Computed values

LDA gives ZrNi2Ag3 (P6/mmm, No. 191) (cell parameters taken from ZrNi2Zn3) a density of states within about 0.2 eV of the Fermi level of 0.562 states/eV per atom and a largest spin moment on one atom of 0.000 μB.
PBEsol predicts that SrMgZn2Ge2 (P-3m1) has a density of states within about 0.2 eV of the Fermi level of 0.213 states/eV per atom, a shear modulus (Hill average) of 30.06 GPa, a Young's modulus (Hill average) of 76.46 GPa, an elastic constant C11 of 126.3 GPa, an elastic constant C12 of 42.11 GPa and an elastic constant C13 of 36.70 GPa.